Calculated properties

Calculations on Ti₃Pt₂NiGe₃ (space group I4̄m2, tetragonal) (under biaxial strain of +1.2% in the (001) plane) with r2SCAN yield a computed E_g (direct) of 0.904 eV.
With vdW-DF-cx, we obtain for Sr₃SiSe (space group P3m1, trigonal) a computed E_g (direct) of 0.633 eV.
With LDA, we obtain for a 2D form of ScSbSeTe₂ (-1% uniaxial strain along the shortest lattice vector) a computed E_g (direct) of 0.779 eV.
With HSE06@PBE, we obtain for Al₄As₃Sb (space group Cm, monoclinic) (under biaxial strain of +1.5% in the (010) plane) a computed E_g (direct) of 1.551 eV.
With r2SCAN, we obtain for SnGe₂O₆ (space group C222, orthorhombic) (external pressure of 4 GPa) a computed E_g (direct) of 3.417 eV.
Calculations on 6H-SiC (space group P63mc) (started as P63mc (form 2)) with PBE0@PBE yield a computed E_g (direct) of 4.835 eV. When SiC (3C, F-43m) is measured, the smallest direct gap is 6.0 eV (298 K).
Calculations on GaAl₅P₆ (space group Pm, monoclinic) with PBE0@PBE yield a computed E_g (direct) of 2.914 eV.
Calculations on Nb₂O₅ (space group Pmm2, orthorhombic) (under biaxial strain of +4.5% in the (001) plane) with HSE06@PBE yield a computed E_g (direct) of 3.524 eV. As measured, unstrained Nb2O5 (orthorhombic, Pbam) has a band gap of 3.5 eV.